Simulation summary

Task: estimate the DFT (PBEsol) result for hexagonal close-packed nickel.
Answer: net moment 0.6 μB/atom
Experimentally, Ni (Fm-3m) has a saturation moment per atom of 0.606 μB (at absolute zero).

Q: What does HSE06@PBE give for PbHgSSe (P3m1, #156)?
A: The theoretical smallest direct gap is 1.258 eV.

Task: estimate the PET-OMAD-S (machine-learned potential) result for Ti₃PtAl₄ (Pm, #6).
Answer: energy of formation -0.5 eV/atom

Q: What does WC give for a sheet of VSnS2Se2?
A: The net moment is 0.1 μB/atom.

Q: What does r2SCAN meta-GGA give for chalcopyrite CdSnSb₂ (ε_biax = -1.5% in the (001) plane)?
A: The volume is 35 Å³/atom.

Task: estimate the PBE+U result for Tb₂EuPd₃ (Pnma, #62).
Answer: volume 24 Å³/atom

Task: estimate the SevenNet-0 (machine-learned potential) result for Hf3Al3C5 (P63/mmc) (at 4 GPa).
Answer: volume 12 Å³/atom

Task: estimate the MACE-MPA-0 (machine-learned potential) result for Si₅CGe₄ (Imm2, #44).
Answer: lowest optical phonon at the zone centre (negative if imaginary) 73.39 cm⁻¹

Task: estimate the DFT (PBE) result for PdCo3 (P-6m2).
Answer: net moment 1.4 μB/atom

Q: What does DFT (PBE) give for Cd6TeS3Se2 (Cm) (-0.5% biaxial strain in the (001) plane)?
A: The energy relative to the unstrained cell is 0.278 meV/atom and the mean in-plane stress, positive in tension is -0.310 GPa.

Task: estimate the DFT-LDA result for SnGe3Se4 (Pm) (+2.25% shear strain between [010] and [001]).
Answer: mean electron mass 0.17 m_e

Task: estimate the DFT (PBEsol) result for CoPt3GeSi3 (Pm).
Answer: density of states within about 0.2 eV of the Fermi level 0.297 states/eV per atom

Q: What does MACE-MPA-0 (machine-learned potential) give for BaSrMn₂O₆ (P-6m2, #187) (+2.4% [1-100] uniaxial strain, lateral dimensions fixed) (remark: not the ground state)?
A: The energy relative to the unstrained cell is 3.658 meV/atom and the uniaxial stress, positive in tension is 3.412 GPa.

Q: What does revTPSS give for lead(II) zirconate (P4mm, #99)?
A: The energy of formation is -2.5 eV/atom.

Task: estimate the EAM (force field) result for Fe5Co4Pt2Ni3 (P4mm) (-1.5% uniaxial strain along [001]).
Answer: energy relative to the unstrained cell 0.650 meV/atom and uniaxial stress, positive in tension -1.192 GPa

Task: estimate the SevenNet-0 (machine-learned potential) result for Ta₂GeSi₃ (Amm2, #38) (remark: without LO-TO splitting).
Answer: top optical phonon 251 cm-1